Simulation summary

compound, space group, system, method, result
orthorhombic Hf₃BN₂, Cmcm, -, anisotropic Eliashberg theory in r2SCAN, anisotropic Eliashberg Tc (r2SCAN) 3.2 K
tetragonal Hf₂GeAs₃, P4̄m2, "wavelength: 633, thickness: 10", r2SCAN, b* -3; CIELAB chroma C*ab 3; solar-weighted absorptance of a planar surface 47 %; visible light transmission (VLT) at 10 nm film thickness 26 %; energy width of the hyperbolic regime 0.00 eV; 633 nm reflectivity contrast between light polarizations 4 points